Computed values

When monoclinic ZrTiN [C2/m, monoclinic] is calculated with HSEsol, the DOS near E_F (about ±0.2 eV) is 0.529 states/eV per atom.
We ran HSE06 hybrid DFT on orthorhombic Mn3P [Cmcm, orthorhombic] (remark: not the ground state) and found that its magnetic moment per atom is 2.71 μB per atom.
When W(Si) in beta-Y2Si2O7 [C2/m, monoclinic] (1 in 6) is calculated with HSE06 hybrid DFT, the calculated largest E_g near the Fermi energy is 3.752 eV, the calculated energy of the lowest unoccupied state relative to the highest occupied state is 2.516 eV, the total spin moment per cell is 2 Bohr magnetons and the largest on-site spin moment is 0.927 Bohr magnetons.
When tetragonal IrRhGe4 [I41/amd, tetragonal] is calculated with r²SCAN-L (remark: doubtful: it includes the strain energy of another functional's geometry), the E_f is -0.19 eV per atom.
When a monoclinic Ti3V2N4(110) slab [C2/m, monoclinic] (11.1 Å film) is calculated with HSE06 hybrid DFT (remark: doubtful: it includes the strain energy of another functional's geometry), the surface energy γ is 3.16 J m⁻².
We ran r2SCAN meta-GGA on hexagonal Cu3Ge [P63/mmc, hexagonal] and found that its DOS near E_F (about ±0.4 eV) is 0.262 states/eV per atom.
We ran DFT-LDA on a tetragonal RhNi(100) slab [I41/amd, tetragonal] (7.2 Å film) (remark: doubtful: it includes the strain energy of another functional's geometry) and found that its surface energy γ is 2.94 J m⁻².
When a tetragonal Sr4Mg3(101) slab [I4/mmm, tetragonal] (8.1 Å film) is calculated with DFT-LDA, the surface energy γ is 0.57 J m⁻².
When a tetragonal Y2InSn2(100) slab [P4/mbm, tetragonal] (7.7 Å film) is calculated with r²SCAN+D3(BJ)-ATM, the WF is 3.48 eV.
We ran DFT-LDA on Mo substituting for V in V4Co5Sb5 [I-4] (1 in 8) (remark: doubtful: it includes the strain energy of another functional's geometry) and found that its substitution energy E_sub is 0.84 eV.
When trigonal Sr3TaTi2O9 [P-3m1, trigonal] is calculated with r2SCAN meta-GGA, the lattice parameter a is 5.589 Å and the c is 6.855 Å.
We ran GGA-PBEsol on Sc(Ag) in chalcopyrite AgInSe2 [I-42d, tetragonal] (1 in 10) (remark: doubtful) and found that its total spin moment per cell is 0.245 Bohr magnetons and its largest on-site spin moment is 0.050 Bohr magnetons.
We ran r²SCAN+rVV10+SOC on a tetragonal Sc3Au2Cu(110) slab [P4/mmm, tetragonal] (11.7 Å film) (remark: doubtful: it includes the strain energy of another functional's geometry) and found that its surface energy γ is 1.49 J m⁻².
When Ga(Al) (next to 8 Al, 2 Cu and 2 Ti) in tetragonal TiAgCuAl9 [P4mm, tetragonal] (1 in 36) is calculated with PET-OMAD-S (machine-learned potential), the substitution energy E_sub is 0.00 eV.
When an orthorhombic CdZn3S4(100) slab [Pmn21, orthorhombic] (9.6 Å film) is calculated with DFT-LDA, the conduction band minimum below the vacuum level is 3.86 eV.
We ran GGA-PBEsol on Ce2GdMn6Si6 [Fmmm] and found that its magnetic moment per atom is 1.18 μB per atom.
We ran r2SCAN meta-GGA on a neutral Sr vacancy in Sr2ScRuO6 [C2/m] (30-atom cell, from the pure elements) (remark: not the ground state; doubtful) and found that its defect formation energy is 8.40 eV.
When Ni substituting for Co in Y4CoCu3 [Pmm2] (1 in 4) is calculated with GGA-PBEsol, the substitution energy E_sub is -0.58 eV.
When Pb8Sn2Se6Te3S [Pm] is calculated with r2SCAN meta-GGA (remark: doubtful: it includes the strain energy of another functional's geometry), the Pb4SnSe3Te2–Pb4SnSe3S2 mixing energy (R3m endmembers as reference) is 7.047 meV atom⁻¹.
When neutral V(Pt) in tetragonal Fr5PtPoO2 [P4/mmm, tetragonal] (36-atom cell) is calculated with GGA-PBEsol (remark: doubtful: the average over energy may be far from the value at the Fermi level itself, and can even change the other way), the DOS near E_F (about ±0.4 eV) is 0.479 states/eV per atom.
When Ag2FeSnSeS3 [Pmn21] is calculated with HSE06 hybrid DFT (remark: not the ground state), the largest on-site spin moment is 3.443 Bohr magnetons.
We ran DFT-LDA on a tetragonal CaCu2Al2(100) slab [I4/mmm, tetragonal] (8.3 Å film) (remark: doubtful: it includes the strain energy of another functional's geometry) and found that its surface energy γ is 1.38 J m⁻².
When a tetragonal Ni4InSn6(001) slab [I-42m, tetragonal] (4.7 Å film) is calculated with HSE06 hybrid DFT (remark: doubtful: it includes the strain energy of another functional's geometry), the surface energy γ is 0.86 J m⁻².
We ran BEEF-vdW on Sc3CoAl3Sn2 [P31m] and found that its DOS near E_F (about ±0.4 eV) is 0.472 states/eV per atom.
We ran DFT-LDA on an orthorhombic TaNb2Mo3(100) slab [Pmma, orthorhombic] (9.1 Å film) and found that its WF is 4.44 eV.
We ran GGA-PBEsol on orthorhombic Ba2AgZn3In4 [C222, orthorhombic] and found that its lattice parameter a is 6.662 Å, its unit-cell parameter b is 6.678 Å and its c is 11.24 Å.
When Pd(Sn) in α-SnS (1 in 16) is calculated with GGA-PBEsol, the calculated energy of the lowest unoccupied state relative to the highest occupied state is 0.015 eV.
We ran HSE06 hybrid DFT on an orthorhombic Ti2NbIn(001) slab [Cmcm, orthorhombic] (9.4 Å film) and found that its WF is 4.36 eV.
When orthorhombic Co3Ni3Cu10 [Cmmm, orthorhombic] is calculated with GGA-PBEsol, the magnetic moment per atom is 0.35 μB per atom.
We ran r²SCAN+D3(BJ) on a nanosheet of monoclinic NbW2S5Te [Cm, monoclinic] (2 layers) and found that its energy of cleavage is 0.50 J m⁻².
We ran DFT-LDA on S(O) in rhombohedral Ba2SrRuO6 [R-3, rhombohedral] (1 in 18) (remark: not the ground state) and found that its DOS near E_F (about ±0.4 eV) is 0.504 states/eV per atom, its spin polarization near the Fermi level is 38.07 %, its total spin moment per cell is 5.054 Bohr magnetons and its largest on-site spin moment is 1.042 Bohr magnetons.
When neutral Ti(Au) (13-fold site) in tetragonal Ti4MnAu3 [P4/mmm, tetragonal] (32-atom cell) is calculated with GGA-PBEsol (remark: doubtful), the total spin moment per cell is 2.013 Bohr magnetons.